We ran PBEsol (partly with r²SCAN force constants) + T-matrix and Boltzmann transport on P on C's site in 3C-SiC (F-43m) (charge +1, no free-carrier scattering, 1e20 defects/cm³) (remark: the same calculation in r2SCAN missed its lab check on dopants that give free carriers; the defect's scattering is probably a little low) and found that its mean phonon scattering rate at 2 THz due solely to defect-induced IFC changes is 0.034 ns⁻¹, its mean phonon scattering rate at 3 THz due solely to defect-induced IFC changes is 0.21 ns⁻¹, its mean phonon scattering rate at 4 THz due solely to defect-induced IFC changes is 0.86 ns⁻¹, its mean phonon scattering rate at 6 THz due solely to defect-induced IFC changes is 8.2 ns⁻¹, its mean phonon scattering rate at 8 THz due solely to defect-induced IFC changes is 76 ns⁻¹ and its mean phonon scattering rate at 12 THz due solely to defect-induced IFC changes is 39 ns⁻¹.